Calculated properties

formula	space group	case	method	volume [Å³/atom]
Sr2RhVO6	Fm-3m	-	PBE+U	12
ZrSnSe4	C2/m	+2% uniaxial strain along [001]	PBE+D3(BJ)	25